## HfO₄V (Cmmm, no. 65)
PBE results
formation energy: -2.87 eV per atom